DFT results

crystal, system, method, mean length of the stretching bonds [Å]
OH-terminated α-cristobalite SiO₂(101) with 4.9 single Si-OH groups per nm², "band of the Si-O stretch of OH bonded to Hf and Si (mixed with the torsion of OH bonded to Si; 2 modes per cell) at the reacting site before the step Hf-O-H* + ZnEt2 → Hf-O-ZnEt* + C2H6 (earlier: HfCl4 binds at O-H and loses Cl as HCl, then H2O replaces the grafted group's Cl with OH, releasing HCl (three times)), supercell cross-section 1.6 nm²", PBEsol, 1.679